Calculated properties

| formula | space group | case | theory | remark | result |
|---|---|---|---|---|---|
| TiSnS₄ | C2/m | atomically thin sheet, 1L nanosheet | PBE | doubtful | work function Φ 6.29 eV |
| TiMoGe₂Si₂ | C2 | (100) surface, thickness t = 8.4 Å | vdW-DF-cx | - | density of states within about 0.2 eV of the Fermi energy 0.541 states/eV per atom |